Simulation summary

Formula	Space group	Theory	Volume [Å3/atom]
monoclinic BaLa3Pr2Ni6	P2_1/m, #11	r²SCAN	23.9